Simulation summary

Within r2SCAN meta-GGA, a vacancy on the In sublattice adjacent to a vacancy on the O sublattice in bixbyite In2O3 (Ia-3) (ground-state structure at each charge state q) (remark: not checked against measurements) is found to have a lowest principal value of the force dipole tensor at defect charge q = -1, Fermi level at the top of the valence band (positive when it dilates the crystal) of -0.8 eV, an elastic dipole tensor, middle principal component, q = -1, EF at VBM, positive if the defect expands the lattice of 5.3 eV and a largest principal value of the elastic dipole tensor in charge state -1 with the Fermi level at the VBM (positive for lattice expansion) of 6.3 eV.
C on Si's site in β-Si3N4 (P63/m) (charge -3, spin 1/2, about C1 symmetry, nucleus: Si with 4 N at 1.72 to 1.74 Å, 2.51 Å from the atom with the most spin) was studied in PBEsol on HSE06 geometries (remark: this charge is never the stable one; the isotropic part lacks core polarization), where its Si-29 contact hyperfine constant equals -9.44 MHz and its ²⁹Si anisotropic HFCC A_aniso (A∥ = A_iso + 2A_aniso) equals -0.94 MHz.
Ta in place of Al at the 180° domain wall on (10-10) in wurtzite AlN (the zigzag inversion boundary IDB*, charge +2, one defect per 185 Å² of wall, wall moving held flat) was studied in LDA on r2SCAN+rVV10 geometries (remark: not checked against measurements; uncorrected for its images' field, which can attract the wall), where its migration barrier for the domain-wall step through the defect, easier direction equals 4.929 eV, its activation energy for the domain wall to step through the defect (harder direction) equals 5.087 eV, its overall activation energy for the domain wall to cross the defect, easier direction equals 5.905 eV and its largest overall uphill energy for the domain wall to get past the defect, harder of the two directions equals 5.905 eV.
Within LAK on r2SCAN geometries, an In atom (bonded to 4 O; to 5 O without the defect; 2.43 Å from the defect) at an O vacancy (charge +2; the missing O was bonded to 3 In; nearest metals In at 2.4 Å, In at 2.6 Å, In at 2.9 Å, Zn at 3.1 Å and In at 4.0 Å) in amorphous InGaZnO4 with a low mass density of 4.75 g cm⁻³ (remark: such values missed their lab check, which had only other elements; a learned potential made the glass) is found to have a ¹¹⁵In quadrupolar coupling constant C_Q of 318 MHz.
Within PBE0-D3(BJ), the gas-phase reaction La(NEt2)3 → La(NHEt)(NEt2)2 + C2H4 (remark: not checked against measurements) is found to have a ΔH(298 K) of reaction of 95.2 kJ/mol and an entropy of reaction at 298 K and 1 bar of 179 J/(mol K).
Si (Fd-3m) with Bi on 1.56% of the Si sites (7.7×10²⁰ cm⁻³) (periodic array of neutral dopants, at the undoped r2SCAN lattice, no spin-orbit coupling) was studied in HSE06 on r2SCAN geometries (remark: this method missed its lab check), where its computed Eg(doped) − Eg(undoped), taken between host-like band edges equals -0.082 eV.
The reaction HfCp(NMe2)3 → Hf(NMe2)3* + C5H5* (HfCp(NMe2)3 = (cyclopentadienyl)tris(dimethylamido)hafnium) on Ru(0001) at full monolayer H* coverage on fcc sites (1.01 nm² surface unit cell) was studied in RPBE//r2SCAN+rVV10 (remark: not checked against measurements), where its energy of the adsorbed products relative to the separated reactants, with surface annealing equals 2.74 eV.
Within rev-vdW-DF2, inward diffusion of H at the Rh(111) surface (the most weakly bound atom of an adsorbed layer of 14.2 H atoms/nm² (8 per cell), with the others left on the surface, from its most stable site up to 2.15 Å deep to that 2.15 to 4.3 Å deep) (remark: not checked against measurements) is found to have an overall barrier height excluding zero-point energy of 0.50 eV, a ΔZPE‡ of 0.07 eV and a pre-exponential factor at 300 °C of 7.1e+12 s⁻¹.
Within rev-vdW-DF2, an ordered monolayer of the thiol C11H22S (R-SH → RS* + H*, R = undec-10-enyl, H* on a surface anion) on bare (0001)-oriented α-Al2O3 substrate (3.41 molecules/nm², 2 per cell) (remark: not checked against measurements) is found to have a reaction energy per molecule relative to the uncoated surface and gas-phase molecules (negative = favorable) of -2.21 eV and an areal reaction energy ΔE/A (uncoated surface and gas as reference, ΔE < 0 favorable) of -7.5 eV/nm².
Within r2SCAN-D4/SMD//B3LYP-D4, the aqueous cleavage of the Ge-Sn bond of GeH2(OH)-SnH3 (a cluster model of GeSn) by F⁻ (3 further explicit waters, etchant at 1 mol/L, direct path with no adduct) (remark: this method missed its lab check; the change with temperature is unreliable) is found to have a log10 of the Eyring rate constant per bond (s⁻¹) at 80 °C and 1 M etchant of -5.3.
Cd on Pb's site in PbZrO3 (Pbam) (on the 4h site with 8 O neighbours at a mean 2.73 Å) was studied in r2SCAN meta-GGA (remark: this charge state isn't settled), where its cadmium Bader net charge at a total defect charge of 0 equals 1.30 e and its cadmium Bader net charge at a total defect charge of -2 equals 0.16 e.
Within RPBE//rev-vdW-DF2, the decomposition of adsorbed BOC(CH3)(CHC(CH3)(O)) to adsorbed acetylacetonate and adsorbed atomic boron on the (111) surface of iridium (acac: acetylacetonate) is found to have a barrier height from the adsorbed reactant to the transition state of 1.60 eV.